When gas-phase ZrF(NH2) fragmentation yielding ZrF and NH2 is calculated with CCSD(T)//ωB97X-D3(BJ) (remark: not checked against measurements; a ground state's spin is unsure), the BDE at 0 K is 4.14 eV.

When gaseous FeI(CO)4⁻ (singlet, anion of: tetracarbonyliodoiron) is calculated with ωB97X-D3(BJ), the widest C–Fe–I angle is 180 degrees.

When an O atom (bonded to 1 Ga and 2 Zn; 3.46 Å from the defect) at interstitial H (charge +1; as a hydroxyl; nearest metals Ga at 2.4 Å, Ga at 2.6 Å, Zn at 2.6 Å, Zn at 2.9 Å and Ga at 3.0 Å) in InGaZnO4 (amorphous, low density, 5.53 g/cm³) is calculated with HSE06 on r2SCAN geometries (remark: such values missed their lab check; a learned potential made the glass), the C_Q (e²qQ/h) of ¹⁷O is 3.52 MHz.

When the reaction Ti-O + H2O → Ti-OH + H-O of one molecule with one Ti-O bond in TiSi2O6 with an amorphous structure (attack at Ti with 5 O nearest neighbors, breaking a typical 1.8 Å bond to O, which has 1 Si and 1 Ti as neighbors and a bond angle of 123°) is calculated with PBE0-D3(BJ) on r2SCAN+rVV10 geometries (remark: the same calculation in r2SCAN+rVV10 missed its lab check on reaction energies; a learned potential made the glass; other bonds change too; the search is unsure in glasses with a metal; the attacked bond doesn't fully break), the reaction energy relative to the gas-phase molecule and the pristine glass (negative = exothermic) is 0.01 eV.

We ran HSE06 hybrid DFT on interstitial C near the interface of SiO2 on the polar faces of 4H-SiC (2.1 Å into the amorphous SiO2 from interface 1, the Si face, (0001), of 4H-SiC against SiO2, bonded to 1 O at charge +2, bonded to 1 H + 1 O + 1 Si at charge -1, Fermi level at the VBM of 4H-SiC, against graphite) (remark: one site in one model; probably a metastable form; the defect moves or rebonds away from this site; not checked against measurements) and found that its ΔHf (q = +1) is 2.45 eV.

We ran r2SCAN ΔSCF on r2SCAN+rVV10 geometries on a Zr atom (in Cl3Zr; bonded to 3 Cl, and to 4 Si and 3 Co of the surface) of reacted ZrCl4 (split into Cl3Zr (on Co and Si) and Cl (on Co and Si)) on bare CoSi2(111) slab whose topmost trilayer is Si–Co–Si (0.91 nm⁻² coverage) (remark: not checked against measurements; other products may be lower; less sure for a transition metal in a compound) and found that its Zr 3d5/2 BE shift from Zr with 4 bonded Cl neighbors in ZrCl4 vapor (WF of the adsorbate-free surface added) is -3.82 eV, its initial-state Zr 3d5/2 CLS vs Zr bonded to 4 Cl in ZrCl4(g), after adding Φ of the adsorbate-free surface is -0.51 eV and its core-hole screening part of ΔEB(Zr 3d5/2) relative to Zr coordinated by 4 Cl in ZrCl4(g), with the adsorbate-free work function Φ added is -3.31 eV.

We ran LAK on r2SCAN geometries on an O atom (bonded to 2 In and 1 Ga; 2.60 Å from the defect) at interstitial H (charge -1; as a hydroxyl; nearest metals In at 2.6 Å, In at 2.6 Å, In at 2.6 Å, In at 2.8 Å and In at 3.1 Å) in a-InGaO (In:Ga = 3:1) (remark: such values missed their lab check; a learned potential made the glass; it may ionize in a larger cell; metals trap two of the electrons, and in HSE06 such forms are almost never as stable as charge +1; includes a lasting rearrangement of the glass) and found that its C_Q (e²qQ/h) of ¹⁷O is 5.45 MHz.

When gaseous RuCl3Br (name: bromotrichlororuthenium) is calculated with binary-encounter-Bethe (BEB) theory on Hartree-Fock orbitals with an ωB97M-V threshold (remark: not checked against measurements; Hartree-Fock's electronic state may differ from DFT's; a ground state's spin is unsure), the σ_ion (total, electron impact, 70 eV) is 16.9 Å², the σ_ion (total, electron impact, 100 eV) is 16.4 Å², the σ_ion (total, electron impact, 200 eV) is 12.9 Å², the σ_ion (total, electron impact, 500 eV) is 7.52 Å² and the σ_ion (total, electron impact, 1000 eV) is 4.55 Å².